Relaxed structures from a DFT study of interstitial C at the coincidence interface of RuAl(110) with O-terminated α-quartz SiO2(0001)

They can include metastable forms and reference structures, such as a clean host or a free molecule. Learned potentials proposed many of the starting structures, and made any amorphous part.

A slab (Al66CO72Ru66Si30, net moment 1.8 μB), relaxed in r2SCAN with the first 38 atoms held:
235
Lattice="0 8.4365 0 -14.9137 0 0 0 0 36.77" pbc="T T F"
Si -7.204 1.386 15.148
Si -12.244 1.448 15.185
Si -4.684 5.603 15.159
Si -9.737 5.685 15.162
Si -14.626 5.866 15.25
Si -2.287 1.564 15.309
O -5.94 1.934 15.997
O -3.353 5.96 16.013
O -13.342 0.714 16.137
O -10.944 1.733 16.104
O -10.786 4.905 16.141
O -5.75 5.009 16.231
O -13.321 6.007 16.181
O -8.534 6.11 16.173
O -8.107 0.61 16.287
O -1.005 1.626 16.315
O -3.445 1.168 16.419
O -0.766 5.387 16.441
Al -2.356 5.418 17.439
Al -5.171 1.172 17.478
Al -14.395 1.254 17.497
Ru -10.044 3.383 17.598
Ru -6.549 3.363 17.613
Al -11.093 0.989 17.743
Al -8.234 5.227 17.739
Al -11.251 5.661 17.727
Ru -9.485 7.542 17.656
Ru -12.856 7.611 17.681
Ru -3.693 7.573 17.708
Al -8.305 1.555 17.815
Ru -0.801 3.388 17.809
Al -14.129 5.356 17.78
Ru -6.838 7.683 17.772
Al -2.236 1.227 17.909
Ru -3.743 3.349 17.896
Al -5.337 5.646 17.859
Ru -0.823 7.485 17.901
Ru -12.723 3.238 17.984
O -13.851 2.838 6.516
O -3.94 2.79 6.52
O -1.363 6.989 6.505
O -8.907 2.719 6.586
O -11.407 6.955 6.597
O -6.419 6.984 6.592
O -14.807 1.983 7.496
O -4.861 2.013 7.595
O -12.311 6.102 7.625
O -2.321 6.217 7.551
O -9.784 1.904 7.669
O -7.321 6.194 7.673
Si -13.894 3.189 8.094
Si -8.885 3.176 8.137
Si -3.903 3.24 8.072
Si -6.386 7.439 8.143
Si -1.37 7.437 8.057
Si -11.424 7.354 8.165
O -2.024 0.366 8.549
O -9.602 4.502 8.648
O -4.53 4.609 8.582
O -12.162 0.229 8.693
O -7.047 0.356 8.651
O -14.597 4.505 8.655
O -2.67 2.877 9.045
O -12.681 2.799 9.082
O -7.62 2.885 9.1
O -10.179 7.028 9.141
O -5.139 7.108 9.112
O -0.158 7.074 9.058
Si -2.125 1.498 9.686
Si -14.579 5.692 9.74
Si -4.608 5.717 9.746
Si -12.166 1.428 9.768
Si -7.102 1.506 9.776
Si -9.632 5.644 9.783
O -10.678 1.66 10.346
O -13.098 5.896 10.349
O -0.685 1.807 10.356
O -8.163 5.869 10.413
O -3.164 5.987 10.425
O -5.651 1.749 10.45
O -3.145 0.979 10.831
O -8.156 1.052 10.916
O -5.642 5.191 10.875
O -13.168 1.052 10.992
O -10.643 5.183 10.966
O -0.664 5.326 10.961
Si -4.581 1.187 11.531
Si -9.639 1.252 11.516
Si -7.1 5.387 11.538
Si -14.644 1.339 11.578
Si -12.116 5.461 11.561
Si -2.138 5.508 11.582
O -5.073 8.215 12.143
O -0.335 0.001 12.245
O -7.546 3.987 12.212
O -2.606 4.081 12.176
O -10.072 8.3 12.213
O -12.645 4.135 12.306
O -9.653 2.457 12.591
O -12.093 6.668 12.631
O -4.42 2.253 12.74
O -14.618 2.487 12.718
O -7.03 6.535 12.671
O -2.111 6.602 12.781
Si -8.616 3.459 13.312
Si -3.534 3.455 13.337
Si -6.039 7.633 13.307
Si -11.106 7.739 13.32
Si -13.642 3.555 13.438
Si -1.216 7.783 13.425
O -6.902 0.408 13.913
O -11.974 0.524 13.895
O -4.506 4.581 13.928
O -9.375 4.741 13.912
O -14.522 4.74 14.098
O -2.16 0.431 14.164
O -7.92 2.687 14.529
O -5.181 6.995 14.503
O -10.321 7.054 14.541
O -12.827 2.853 14.633
O -2.597 2.951 14.567
O -0.22 7.22 14.565
Ru -12.732 1.356 19.648
Ru -6.721 1.249 19.699
Ru -3.723 5.443 19.711
Ru -9.726 5.491 19.737
Ru -0.83 5.543 19.742
Ru -0.732 1.235 19.794
Ru -9.742 1.26 19.776
Ru -3.822 1.293 19.781
Al -8.246 3.376 19.76
Al -5.327 3.402 19.849
Ru -12.7 5.442 19.761
Ru -6.784 5.499 19.774
Al -11.221 7.583 19.752
Al -5.243 7.585 19.793
Al -14.317 3.424 19.934
Al -11.108 3.403 19.915
Al -2.225 3.352 19.897
Al -14.137 7.595 19.86
Al -8.267 7.599 19.859
Al -2.339 7.639 19.883
Al -8.217 1.249 21.871
Al -14.188 1.264 21.921
Al -11.242 1.282 21.889
Al -5.292 1.279 21.904
Al -2.274 1.256 21.899
Ru -12.714 3.381 21.936
Ru -9.697 3.366 21.942
Ru -6.781 3.384 21.894
Ru -3.773 3.369 21.919
Al -14.22 5.492 21.9
Al -11.206 5.475 21.898
Al -8.262 5.505 21.899
Al -5.247 5.474 21.866
Al -2.283 5.493 21.918
Ru -12.685 7.592 21.9
Ru -9.757 7.604 21.918
Ru -6.744 7.588 21.914
Ru -3.803 7.596 21.902
Ru -0.772 7.593 21.919
Ru -0.794 3.374 21.976
Ru -12.71 1.26 24.03
Ru -9.73 1.272 24.014
Ru -6.758 1.268 24.013
Ru -3.776 1.272 24.003
Ru -0.783 1.255 24.037
Al -11.231 3.375 24.035
Al -8.22 3.378 24.041
Al -5.288 3.372 24
Al -2.281 3.376 24.049
Ru -12.716 5.488 24.022
Ru -9.734 5.477 24.028
Ru -6.744 5.483 24
Ru -3.785 5.48 24.007
Ru -0.781 5.496 24.038
Al -14.173 7.593 24.019
Al -8.257 7.591 24.023
Al -5.262 7.597 24.025
Al -2.315 7.592 23.969
Al -14.171 3.374 24.053
Al -11.247 7.592 24.066
Al -8.226 1.238 26.079
Al -14.185 1.308 26.103
Al -11.22 1.26 26.062
Al -5.255 1.262 26.115
Al -2.295 1.277 26.103
Ru -3.813 3.375 26.102
Al -14.18 5.442 26.102
Al -11.231 5.492 26.062
Al -8.216 5.513 26.075
Al -5.26 5.488 26.118
Al -2.296 5.474 26.103
Ru -6.744 7.595 26.128
Ru -3.75 7.593 26.114
Ru -0.775 7.592 26.123
Ru -9.67 3.377 26.221
Ru -6.801 3.374 26.186
Ru -0.735 3.376 26.157
Ru -9.802 7.592 26.219
Ru -12.608 3.374 26.281
Ru -12.785 7.595 26.325
Al -2.276 3.375 27.998
C -0.359 7.592 27.998
Ru -9.736 1.201 28.143
Ru -9.735 5.549 28.137
Al -5.236 7.594 28.146
Ru -12.636 1.33 28.204
Ru -6.75 1.28 28.246
Al -5.271 3.375 28.172
Ru -12.639 5.419 28.205
Ru -6.751 5.472 28.247
Al -8.136 7.594 28.192
Ru -0.751 1.156 28.306
Ru -3.733 1.293 28.334
Al -14.246 3.373 28.294
Ru -3.735 5.457 28.334
Ru -0.752 5.591 28.306
Al -2.454 7.593 28.277
Ru -8.354 3.375 28.426
Ru -10.952 3.377 28.488
Ru -11.357 7.592 28.492
Ru -13.774 7.593 29.107
Al -5.283 1.271 30.141
Al -5.284 5.476 30.142
Al -8.317 1.443 30.174
Al -2.201 1.954 30.207
Al -2.203 4.795 30.207
Al -8.319 5.304 30.173
Ru -9.555 7.591 30.229
Al -11.185 1.179 30.305
Al -14.128 1.449 30.269
Ru -12.569 3.374 30.33
Al -14.129 5.299 30.27
Al -11.184 5.569 30.305

A slab (Al66CO72Ru66Si30, net moment 3.9 μB), relaxed in r2SCAN with the first 38 atoms held:
235
Lattice="0 8.4365 0 -14.9137 0 0 0 0 36.77" pbc="T T F"
Si -7.204 1.386 15.148
Si -12.244 1.448 15.185
Si -4.684 5.603 15.159
Si -9.737 5.685 15.162
Si -14.626 5.866 15.25
Si -2.287 1.564 15.309
O -5.94 1.934 15.997
O -3.353 5.96 16.013
O -13.342 0.714 16.137
O -10.944 1.733 16.104
O -10.786 4.905 16.141
O -5.75 5.009 16.231
O -13.321 6.007 16.181
O -8.534 6.11 16.173
O -8.107 0.61 16.287
O -1.005 1.626 16.315
O -3.445 1.168 16.419
O -0.766 5.387 16.441
Al -2.356 5.418 17.439
Al -5.171 1.172 17.478
Al -14.395 1.254 17.497
Ru -10.044 3.383 17.598
Ru -6.549 3.363 17.613
Al -11.093 0.989 17.743
Al -8.234 5.227 17.739
Al -11.251 5.661 17.727
Ru -9.485 7.542 17.656
Ru -12.856 7.611 17.681
Ru -3.693 7.573 17.708
Al -8.305 1.555 17.815
Ru -0.801 3.388 17.809
Al -14.129 5.356 17.78
Ru -6.838 7.683 17.772
Al -2.236 1.227 17.909
Ru -3.743 3.349 17.896
Al -5.337 5.646 17.859
Ru -0.823 7.485 17.901
Ru -12.723 3.238 17.984
O -13.851 2.838 6.516
O -3.94 2.79 6.521
O -1.363 6.99 6.505
O -8.907 2.719 6.586
O -11.407 6.955 6.597
O -6.419 6.984 6.592
O -14.807 1.983 7.496
O -4.861 2.013 7.596
O -12.311 6.102 7.625
O -2.321 6.217 7.551
O -9.785 1.904 7.669
O -7.321 6.194 7.673
Si -13.894 3.189 8.094
Si -8.885 3.176 8.137
Si -3.903 3.24 8.073
Si -6.386 7.439 8.143
Si -1.37 7.437 8.057
Si -11.424 7.354 8.165
O -2.024 0.366 8.55
O -9.603 4.503 8.648
O -4.53 4.609 8.582
O -12.162 0.229 8.694
O -7.047 0.356 8.651
O -14.597 4.506 8.655
O -2.671 2.877 9.045
O -12.681 2.799 9.083
O -7.62 2.885 9.101
O -10.179 7.028 9.141
O -5.139 7.108 9.113
O -0.158 7.074 9.058
Si -2.125 1.498 9.686
Si -14.579 5.692 9.74
Si -4.608 5.717 9.746
Si -12.166 1.428 9.769
Si -7.103 1.506 9.776
Si -9.632 5.644 9.783
O -10.678 1.66 10.346
O -13.098 5.896 10.349
O -0.686 1.807 10.356
O -8.163 5.87 10.413
O -3.164 5.988 10.425
O -5.651 1.749 10.45
O -3.145 0.979 10.832
O -8.156 1.052 10.916
O -5.642 5.191 10.875
O -13.168 1.052 10.992
O -10.643 5.183 10.966
O -0.664 5.325 10.96
Si -4.582 1.187 11.531
Si -9.639 1.252 11.516
Si -7.1 5.387 11.538
Si -14.644 1.339 11.579
Si -12.116 5.461 11.561
Si -2.138 5.507 11.582
O -5.074 8.215 12.143
O -0.335 0.001 12.245
O -7.547 3.987 12.211
O -2.606 4.08 12.176
O -10.072 8.299 12.213
O -12.645 4.135 12.306
O -9.653 2.456 12.591
O -12.093 6.668 12.632
O -4.42 2.253 12.74
O -14.619 2.487 12.719
O -7.03 6.534 12.672
O -2.111 6.602 12.781
Si -8.616 3.459 13.312
Si -3.534 3.455 13.337
Si -6.039 7.633 13.307
Si -11.106 7.739 13.321
Si -13.642 3.555 13.438
Si -1.216 7.783 13.425
O -6.902 0.408 13.913
O -11.974 0.524 13.895
O -4.506 4.581 13.928
O -9.375 4.741 13.912
O -14.522 4.74 14.098
O -2.161 0.431 14.164
O -7.919 2.688 14.529
O -5.181 6.995 14.503
O -10.321 7.054 14.541
O -12.827 2.853 14.633
O -2.597 2.951 14.567
O -0.221 7.22 14.566
Ru -12.73 1.351 19.649
Ru -6.721 1.244 19.7
Ru -3.726 5.441 19.711
Ru -9.724 5.491 19.74
Ru -0.829 5.543 19.739
Ru -0.731 1.23 19.792
Ru -9.74 1.259 19.778
Ru -3.827 1.291 19.781
Al -8.245 3.375 19.764
Al -5.337 3.401 19.849
Ru -12.698 5.443 19.76
Ru -6.784 5.5 19.776
Al -11.216 7.583 19.756
Al -5.243 7.583 19.806
Al -14.311 3.421 19.93
Al -11.105 3.402 19.912
Al -2.223 3.351 19.883
Al -14.134 7.593 19.856
Al -8.263 7.598 19.865
Al -2.351 7.637 19.883
Al -14.178 1.267 21.911
Al -11.239 1.275 21.89
Al -8.212 1.25 21.882
Al -5.301 1.277 21.914
Al -2.285 1.255 21.888
Ru -12.702 3.381 21.935
Ru -9.705 3.365 21.946
Ru -6.788 3.382 21.9
Ru -3.768 3.369 21.892
Al -14.213 5.49 21.89
Al -11.203 5.48 21.898
Al -8.253 5.501 21.909
Al -5.258 5.473 21.877
Al -2.293 5.494 21.907
Ru -12.691 7.591 21.898
Ru -9.746 7.602 21.924
Ru -6.744 7.588 21.931
Ru -3.801 7.595 21.928
Ru -0.778 7.593 21.909
Ru -0.794 3.374 21.963
Al -5.247 3.371 23.939
Ru -12.712 1.25 24.029
Ru -9.732 1.262 24.018
Ru -6.762 1.274 24.05
Ru -3.773 1.255 24.003
Ru -0.788 1.26 24.001
Al -14.17 3.372 24.028
Al -8.262 3.376 24.044
Al -2.298 3.374 24.014
Ru -12.717 5.494 24.02
Ru -9.735 5.483 24.032
Ru -6.749 5.474 24.038
Ru -3.782 5.495 24.007
Ru -0.786 5.487 24.002
Al -14.214 7.591 24.02
Al -11.222 7.591 24.039
Al -2.272 7.59 24.018
Al -11.205 3.373 24.067
Al -8.259 7.589 24.052
Al -5.282 7.595 24.067
Al -8.285 1.215 26.095
Al -5.241 1.234 26.123
Al -14.242 1.283 26.089
Al -11.225 1.273 26.063
Al -2.276 1.254 26.093
Ru -6.761 3.374 26.118
Ru -3.815 3.375 26.066
Ru -0.769 3.376 26.091
Al -14.237 5.465 26.088
Al -11.236 5.475 26.062
Al -8.275 5.534 26.09
Al -5.245 5.516 26.126
Al -2.277 5.495 26.093
Ru -3.741 7.593 26.143
Ru -12.656 3.372 26.23
Ru -12.792 7.594 26.229
Ru -6.788 7.594 26.215
Ru -0.749 7.592 26.185
Ru -9.67 3.377 26.325
Ru -9.853 7.589 26.283
C -7.22 3.375 27.976
Al -2.3 3.374 27.972
Ru -12.723 1.327 28.141
Ru -12.725 5.42 28.142
Al -5.251 7.594 28.148
Ru -9.827 1.202 28.208
Al -14.342 3.373 28.209
Al -5.077 3.375 28.204
Ru -9.826 5.546 28.205
Al -2.234 7.592 28.247
Ru -3.742 1.252 28.329
Ru -0.823 1.261 28.274
Ru -6.82 1.383 28.29
Ru -6.82 5.367 28.29
Ru -3.743 5.497 28.327
Ru -0.823 5.485 28.275
Al -8.233 7.594 28.305
Ru -14.128 7.592 28.436
Ru -11.109 3.376 28.492
Ru -11.515 7.589 28.491
Ru -8.697 3.374 29.108
Al -5.282 1.174 30.125
Al -5.281 5.575 30.124
Al -14.155 1.127 30.161
Al -2.219 1.987 30.221
Ru -12.886 3.374 30.236
Al -2.222 4.761 30.221
Al -14.155 5.622 30.162
Al -8.35 1.097 30.285
Al -11.279 1.342 30.31
Al -11.277 5.406 30.31
Al -8.349 5.652 30.284
Ru -9.885 7.592 30.333

A slab (Al66CO72Ru66Si30), relaxed in r2SCAN with the first 38 atoms held:
235
Lattice="0 8.4365 0 -14.9137 0 0 0 0 36.77" pbc="T T F"
Si -7.204 1.386 15.148
Si -12.244 1.448 15.185
Si -4.684 5.603 15.159
Si -9.737 5.685 15.162
Si -14.626 5.866 15.25
Si -2.287 1.564 15.309
O -5.94 1.934 15.997
O -3.353 5.96 16.013
O -13.342 0.714 16.137
O -10.944 1.733 16.104
O -10.786 4.905 16.141
O -5.75 5.009 16.231
O -13.321 6.007 16.181
O -8.534 6.11 16.173
O -8.107 0.61 16.287
O -1.005 1.626 16.315
O -3.445 1.168 16.419
O -0.766 5.387 16.441
Al -2.356 5.418 17.439
Al -5.171 1.172 17.478
Al -14.395 1.254 17.497
Ru -10.044 3.383 17.598
Ru -6.549 3.363 17.613
Al -11.093 0.989 17.743
Al -8.234 5.227 17.739
Al -11.251 5.661 17.727
Ru -9.485 7.542 17.656
Ru -12.856 7.611 17.681
Ru -3.693 7.573 17.708
Al -8.305 1.555 17.815
Ru -0.801 3.388 17.809
Al -14.129 5.356 17.78
Ru -6.838 7.683 17.772
Al -2.236 1.227 17.909
Ru -3.743 3.349 17.896
Al -5.337 5.646 17.859
Ru -0.823 7.485 17.901
Ru -12.723 3.238 17.984
O -13.851 2.838 6.516
O -3.94 2.79 6.52
O -1.363 6.989 6.505
O -8.907 2.719 6.586
O -11.407 6.955 6.597
O -6.419 6.984 6.592
O -14.807 1.983 7.496
O -4.861 2.013 7.595
O -12.311 6.102 7.625
O -2.321 6.217 7.551
O -9.784 1.904 7.669
O -7.321 6.194 7.673
Si -13.894 3.189 8.094
Si -8.885 3.176 8.137
Si -3.903 3.24 8.072
Si -6.386 7.439 8.143
Si -1.37 7.437 8.057
Si -11.424 7.354 8.165
O -2.024 0.366 8.549
O -9.602 4.502 8.648
O -4.53 4.609 8.582
O -12.162 0.229 8.693
O -7.047 0.356 8.651
O -14.597 4.505 8.655
O -2.67 2.877 9.045
O -12.681 2.799 9.082
O -7.62 2.885 9.1
O -10.179 7.028 9.141
O -5.139 7.108 9.112
O -0.158 7.074 9.058
Si -2.125 1.498 9.686
Si -14.579 5.692 9.74
Si -4.608 5.717 9.746
Si -12.166 1.428 9.768
Si -7.102 1.506 9.776
Si -9.632 5.644 9.783
O -10.678 1.66 10.346
O -13.098 5.896 10.349
O -0.685 1.807 10.356
O -8.163 5.869 10.413
O -3.164 5.987 10.425
O -5.651 1.749 10.45
O -3.145 0.979 10.831
O -8.156 1.052 10.916
O -5.642 5.191 10.875
O -13.168 1.052 10.992
O -10.643 5.183 10.966
O -0.664 5.326 10.961
Si -4.581 1.187 11.531
Si -9.639 1.252 11.516
Si -7.1 5.387 11.538
Si -14.644 1.339 11.578
Si -12.116 5.461 11.561
Si -2.138 5.508 11.582
O -5.073 8.215 12.143
O -0.335 0.001 12.245
O -7.546 3.987 12.212
O -2.606 4.081 12.176
O -10.072 8.3 12.213
O -12.645 4.135 12.306
O -9.653 2.457 12.591
O -12.093 6.668 12.631
O -4.42 2.253 12.74
O -14.618 2.487 12.718
O -7.03 6.535 12.671
O -2.111 6.602 12.781
Si -8.616 3.459 13.312
Si -3.534 3.455 13.337
Si -6.039 7.633 13.307
Si -11.106 7.739 13.32
Si -13.642 3.555 13.438
Si -1.216 7.783 13.425
O -6.902 0.408 13.913
O -11.974 0.524 13.895
O -4.506 4.581 13.928
O -9.375 4.741 13.912
O -14.522 4.74 14.098
O -2.16 0.431 14.164
O -7.92 2.687 14.529
O -5.181 6.995 14.503
O -10.321 7.054 14.541
O -12.827 2.853 14.633
O -2.597 2.951 14.567
O -0.22 7.22 14.565
Ru -12.732 1.356 19.648
Ru -6.721 1.249 19.699
Ru -3.723 5.443 19.711
Ru -9.726 5.491 19.737
Ru -0.83 5.543 19.742
Ru -0.732 1.235 19.794
Ru -9.742 1.26 19.776
Ru -3.822 1.293 19.781
Al -8.246 3.376 19.76
Al -5.327 3.402 19.849
Ru -12.7 5.442 19.761
Ru -6.784 5.499 19.774
Al -11.221 7.583 19.752
Al -5.243 7.585 19.793
Al -14.317 3.424 19.934
Al -11.108 3.403 19.915
Al -2.225 3.352 19.897
Al -14.137 7.595 19.86
Al -8.267 7.599 19.859
Al -2.339 7.639 19.883
Al -8.217 1.249 21.871
Al -14.188 1.264 21.921
Al -11.242 1.282 21.889
Al -5.292 1.279 21.904
Al -2.274 1.256 21.899
Ru -12.714 3.381 21.936
Ru -9.697 3.366 21.942
Ru -6.781 3.384 21.894
Ru -3.773 3.369 21.919
Al -14.22 5.492 21.9
Al -11.206 5.475 21.898
Al -8.262 5.505 21.899
Al -5.247 5.474 21.866
Al -2.283 5.493 21.918
Ru -12.685 7.592 21.9
Ru -9.757 7.604 21.918
Ru -6.744 7.588 21.914
Ru -3.803 7.596 21.902
Ru -0.772 7.593 21.919
Ru -0.794 3.374 21.976
Ru -12.71 1.26 24.03
Ru -9.73 1.272 24.014
Ru -6.758 1.268 24.013
Ru -3.776 1.272 24.003
Ru -0.783 1.255 24.037
Al -11.231 3.375 24.035
Al -8.22 3.378 24.041
Al -5.288 3.372 24
Al -2.281 3.376 24.049
Ru -12.716 5.488 24.022
Ru -9.734 5.477 24.028
Ru -6.744 5.483 24
Ru -3.785 5.48 24.007
Ru -0.781 5.496 24.038
Al -14.173 7.593 24.019
Al -8.257 7.591 24.023
Al -5.262 7.597 24.025
Al -2.315 7.592 23.969
Al -14.171 3.374 24.053
Al -11.247 7.592 24.066
Al -8.226 1.238 26.079
Al -14.185 1.308 26.103
Al -11.22 1.26 26.062
Al -5.255 1.262 26.115
Al -2.295 1.277 26.103
Ru -3.813 3.375 26.102
Al -14.18 5.442 26.102
Al -11.231 5.492 26.062
Al -8.216 5.513 26.075
Al -5.26 5.488 26.118
Al -2.296 5.474 26.103
Ru -6.744 7.595 26.128
Ru -3.75 7.593 26.114
Ru -0.775 7.592 26.123
Ru -9.67 3.377 26.221
Ru -6.801 3.374 26.186
Ru -0.735 3.376 26.157
Ru -9.802 7.592 26.219
Ru -12.608 3.374 26.281
Ru -12.785 7.595 26.325
Al -2.276 3.375 27.998
C -0.359 7.592 27.998
Ru -9.736 1.201 28.143
Ru -9.735 5.549 28.137
Al -5.236 7.594 28.146
Ru -12.636 1.33 28.204
Ru -6.75 1.28 28.246
Al -5.271 3.375 28.172
Ru -12.639 5.419 28.205
Ru -6.751 5.472 28.247
Al -8.136 7.594 28.192
Ru -0.751 1.156 28.306
Ru -3.733 1.293 28.334
Al -14.246 3.373 28.294
Ru -3.735 5.457 28.334
Ru -0.752 5.591 28.306
Al -2.454 7.593 28.277
Ru -8.354 3.375 28.426
Ru -10.952 3.377 28.488
Ru -11.357 7.592 28.492
Ru -13.774 7.593 29.107
Al -5.283 1.271 30.141
Al -5.284 5.476 30.142
Al -8.317 1.443 30.174
Al -2.201 1.954 30.207
Al -2.203 4.795 30.207
Al -8.319 5.304 30.173
Ru -9.555 7.591 30.229
Al -11.185 1.179 30.305
Al -14.128 1.449 30.269
Ru -12.569 3.374 30.33
Al -14.129 5.299 30.27
Al -11.184 5.569 30.305
